r2SCAN+rVV10 gives the reaction Ti-O + NH3 → Ti-NH2 + H-O of one molecule with one Ti-O bond in TiSi₂O₆ in the amorphous state (at one 1.82 Å bond picked for a low transition state, with the attacked Ti bonded to 4 O, and the leaving O to 2 Ti at an angle of 131° to the bond, at the transition state) (remark: a learned potential made the glass; other bonds change too; a higher saddle may lie on the way) a Bader charge on the attacked Ti atom of 2.26 e, a QTAIM charge of the leaving O atom of -1.08 e, a net atomic charge of the molecule's N from Bader analysis of -1.33 e and a QTAIM charge of the transferred H atom of 0.59 e. RPBE on r2SCAN geometries predicts that Ta on Zr's site in amorphous ZrB2 (mean over sites) (remark: not checked against measurements; a learned potential made the glass) has a formation energy of the substitutional atom, bulk Ta and Zr references of 0.53 eV. DFT-PBEsol gives Al diffusion along the coincidence interface of Mo(110) with Ta-terminated WC-type TaN(0001) (matched at 15:14 surface cells, rotated by 0.4°, TaN strained by 1.4% and -0.7%) (remark: the same calculation in r2SCAN missed its lab check; an idealized interface) an Ea along [-111], with any defect formation energy included of 4.57 eV, an Ea along [1-12], with any defect formation energy included of 4.23 eV, an activation energy difference relative to bulk diffusion, along the easiest direction of -0.04 eV and a minimum Qgb plus segregation energy, relative to lattice diffusion of -0.18 eV. r2SCAN+rVV10 predicts that initially unpassivated iridium (100) surface with oxygen adsorbed to an areal density of 6.8 atoms/nm² (1.18 nm² cell) (remark: this method missed its lab check on level shifts) has an E_vac − EF of 6.42 eV and a change in work function from the unmodified surface of 0.68 eV. transition-state theory on rev-vdW-DF2//r2SCAN+rVV10 gives the etch step CH3Cl(g) → CH3 (on 1 As) + Cl (on 1 Ga) (CH3Cl breaking its C-Cl bond) on bare (110)-oriented GaAs substrate (1.35 nm² cell) (remark: not checked against measurements) a log10(r/s⁻¹) for barrier crossing per vacant site from the gas at 1 Torr and 25 °C of -1.5, a log10(r/s⁻¹) for barrier crossing per vacant site from the gas at 1 Torr and 250 °C of 0.0, a log10(r/s⁻¹) for barrier crossing per vacant site from the gas at 1 Torr and 600 °C of 1.0, a log10 of the forward rate constant (s⁻¹) at 25 °C, starting from the adsorbed reactant of 1.5, a log10 of the forward rate constant (s⁻¹) at 250 °C, starting from the adsorbed reactant of 5.7 and a log10 of the forward rate constant (s⁻¹) at 600 °C, starting from the adsorbed reactant of 8.0. RPBE on r2SCAN geometries predicts that substitutional Ga on the Zr site in amorphous ZrB₂ (mean over sites) (remark: not checked against measurements; a learned potential made the glass; only 2 sites gave a value; sites were chosen for an easy hop of the host's atom) has an Em into a neighbouring V_Zr of 0.33 eV. DFT-r2SCAN predicts that a Ba_Hf-V_O pair in monoclinic HfO₂ (charge 0, on the O site with 3 Hf at 2.04 to 2.14 Å) has a QTAIM charge of a single O atom 2.9 Å away from the defect centre of -1.32 e, a QTAIM charge of a single Hf atom 2.9 Å away from the defect centre of 2.58 e, a QTAIM charge of a single O atom 3.0 Å away from the defect centre of -1.32 e, a QTAIM charge of a single O atom 3.1 Å away from the defect centre of -1.37 e, a QTAIM charge of a single O atom 3.4 Å away from the defect centre of -1.33 e and a QTAIM charge of a single O atom 3.5 Å away from the defect centre of -1.33 e. HSE06 on r2SCAN geometries gives a Zn atom (bonded to 4 O; 3.35 Å from the defect) at an O vacancy (charge 0; the missing O was bonded to 1 Ga and 3 Zn; nearest metals Zn at 1.5 Å, Ga at 1.7 Å, Zn at 2.2 Å, Zn at 2.2 Å and Zn at 3.3 Å) in amorphous Ga-Zn oxide (Ga:Zn = 1:2) (remark: such values missed their lab check; a learned potential made the glass) a ⁶⁷Zn C_Q of -20.1 MHz. r2SCAN on r2SCAN+rVV10 geometries gives the reaction Ge-S + H2 → Ge-H + H-S of one molecule with one Ge-S bond in GeS₂ in the amorphous state (at one 2.33 Å bond picked for a low transition state, with the attacked Ge bonded to 4 S, and the leaving S to 3 Ge at angles of 76° and 81° to the bond) (remark: the same calculation in r2SCAN+rVV10 missed its lab check on reaction energies; a learned potential made the glass) a product-state energy with the free molecule plus empty glass as the zero of energy (negative = more stable) of -0.24 eV. DFT-r2SCAN gives an O vacancy with added 2 H near the interface of Al₂O₃ on 4H-SiC(0001) (0.8 Å into the amorphous Al2O3 from interface 1, the Si face, (0001), of 4H-SiC against Al2O3) (remark: one site in one model; this method missed its lab check) an equilibrium O-H bond length, charge state +2 of 0.981 Å, a harmonic O-H stretch frequency at charge +2 of 3448 1/cm, an anharmonically corrected O-H stretching frequency, q = +2 of 3196 1/cm, a harmonic O–²H stretching frequency, charge state +2 of 2510 1/cm and an anharmonic O–D stretching-mode wavenumber (q = +2) of 2377 1/cm. DFT-HSE06 gives a Ge_Ga-N_O pair in monoclinic Ga₂O₃ (in its lowest form at each charge) (remark: its two charges lie on unlike sites or axes; not checked against measurements) a donor level (+/0) above Ev of 1.77 eV, a pressure coefficient of the (+1/0) transition level relative to the valence band maximum of 0 meV/GPa and a d[EC − ε(+1/0)]/dP of 46 meV/GPa. BEEF-vdW on rev-vdW-DF2 geometries predicts that an ordered monolayer of the phosphonic acid C6H7O3P (R-PO(OH)2 → RPO3H* + H*, R = phenyl, H* on a surface anion) on clean (10-10) facet of GaN (remark: this kind of calculation missed its lab check; at one density or more, protons moved, so the layer isn't quite the equation's product) has a packing density with the lowest energy per molecule among 2.43, 3.04 and 4.06 of 3.04 molecules/nm². r2SCAN with HSE06 band edges gives a Pt_Ba center in rhombohedral BaTiO₃ (with the pure elements as reservoirs) (remark: not checked against measurements) a midgap formation energy of 8.14 eV and a favored charge state for the Fermi level at the gap center of 0.00 e. r2SCAN+rVV10 predicts that Nb_2 cluster on the clean MgO(100) surface (lowest heaped or upright form) (remark: the heaped form may be barely stable, or a saddle) has a r_min(Nb-Nb) within the cluster of 2.04 Å, a shortest distance to a surface O atom of 2.21 Å, a Σq_Bader over the cluster atoms of -0.05 e, a sum of the Hirshfeld spin moments of the cluster atoms of 2.2 μB and an E_adh (vs. isolated cluster at its as-adsorbed geometry, positive if bound) of 1.22 eV. DFT-r2SCAN predicts that a V_O-Hᵢ pair in zircon-type HfSiO₄ (charge -1) (remark: such values missed their lab check) has an initial-state chemical shift of the oxygen 1s binding energy for one atom 4.1 Å from the centre of the defect, referenced to the perfect lattice of -0.68 eV. LAK on r2SCAN geometries gives an In atom (neighbours O at 2.10, 2.16, 2.21 and 2.24 Å; H at 2.16 Å; nearest metal Zn at 2.79 Å; 1.94 Å from the defect) with the most spin in its sphere at an O vacancy holding one H (charge 0; as H on metal; the missing O was bonded to 3 In and 1 Zn; nearest metals Zn at 1.8 Å, In at 1.9 Å, In at 2.3 Å, In at 2.3 Å and Ga at 3.5 Å) in amorphous InGaZnO4 (remark: not checked against measurements; a learned potential made the glass; it may ionize in a larger cell; the isotropic part lacks core polarization; this form is never the stable one in HSE06) an isotropic ¹¹⁵In HFCC of 4129 MHz, an A_min(¹¹⁵In) (hyperfine principal value of smallest magnitude) of 4049 MHz, a principal hyperfine parameter Aii of ¹¹⁵In (second largest in magnitude) of 4051 MHz and a principal ¹¹⁵In hyperfine coupling constant of greatest magnitude of 4287 MHz. DFT-r2SCAN gives Ta on Si's site in TiSi (Pnma) a net Bader charge of tantalum of -0.36 e, a Ta site moment, m(Ta) of 0 μB, a relaxation volume of 10.0 Å^3, a nearest Ta–Si separation of 2.56 Å and a nearest Ta–Ti separation of 2.56 Å. rev-vdW-DF2 gives solid Co(tmeda)(C3H9SSi)2 (C3H9SSi has SMILES C[Si](C)(C)[S-]) (molecular crystal, space group C2/c, 6 formula units per primitive cell) (remark: this method missed its lab check on differences between like compounds; this functional's sublimation energies depend on the pseudopotentials) an energy of sublimation in the static-lattice approximation of 140.6 kJ mol⁻¹, a sublimation enthalpy at 298 K from the static energy with a −2RT correction of 135.7 kJ mol⁻¹, a cohesive energy of the crystal relative to unrelaxed molecules of 148.7 kJ mol⁻¹ and a single-molecule energy change on optimisation in vacuo from the solid-state geometry of -8.1 kJ mol⁻¹. DD-PBE0 on HSE06 geometries predicts that In on Sn's site next to In on Sn's site in rutile SnO2 (P42/mnm) (charge 0, spin 1, about Cs symmetry, nucleus: Sn with 6 O at 2.01 to 2.13 Å, 2.13 Å from the atom with the most spin) (remark: the isotropic part lacks core polarization) has a Fermi contact term of the ¹¹⁹Sn hyperfine interaction of 74.6 MHz and an anisotropic part (A∥ − a)/2 of the ¹¹⁹Sn hyperfine interaction of 3.18 MHz. optB88-vdW//rev-vdW-DF2 predicts that CH₂CHCH₂O* → CH₂CHCHO* + H* on Ni(111) (remark: not checked against measurements) has a reaction energy with each species adsorbed separately of -0.41 eV. HSE06 on r2SCAN geometries gives an O atom (bonded to 1 In, 1 Ga and 1 Zn; to 1 In, 1 Ga and 2 Zn without the defect; 3.98 Å from the defect) at interstitial H (charge +1; as a hydroxyl; nearest metals Ga at 2.5 Å, Zn at 2.6 Å, Zn at 2.8 Å, In at 2.9 Å and In at 2.9 Å) in amorphous phase of In-Ga-Zn-O with 2:3:1 cation stoichiometry (remark: such values missed their lab check; a learned potential made the glass) a C_Q (e²qQ/h) of ¹⁷O of 5.06 MHz. harmonic transition-state theory on r2SCAN+rVV10//rev-vdW-DF2 gives the reaction Si2Cl6* → SiCl2SiCl3* + Cl* on Si-terminated NbSi2(10-12) precovered with 7.8 Cl per nm² (1.53 nm² cell) (remark: the same calculation in rev-vdW-DF2 missed its lab check on clean surfaces' barriers; the surface itself rearranges; counts from the reactant's rearranged layer; only an estimate, as no saddle converged; may be too fast, as any rise to the separated fragments isn't counted) a common logarithm of the reaction probability per surface collision from the gas phase at 300 °C, layer blocking not included of -24.3. harmonic transition-state theory on r2SCAN+rVV10//rev-vdW-DF2 gives the elementary step HCOOH* ⟶ HCOO* + H* on a Rh(211) surface precovered with hexafluoroacetylacetonate at 1.7 nm⁻² (1.78 nm² cell, hfac: hexafluoroacetylacetonate) (remark: the same calculation in rev-vdW-DF2 missed its lab check on clean surfaces' barriers; the layer has a lower arrangement that the search missed; the search may have missed a lower arrangement of the layer; any barrier to entering the layer is left out; the slab's lower magnetic state isn't used) a common logarithm of the reaction probability per surface collision from the gas phase at 300 °C, layer blocking not included of 0.0. r2SCAN on HSE06 geometries predicts that an Al_Hf-Si_Hf pair in HfZrO₄ (Pc, monoclinic) (polar orthorhombic phase, Hf and Zr in alternate (001) planes, charge 0, spin 1/2, about C1 symmetry, nucleus: Si with 4 O at 1.67 to 1.70 Å, part of the defect, 2.86 Å from the atom with the most spin) (remark: a lower, rearranged state exists) has a Voronoi atomic spin population ρ of -0.001 electrons.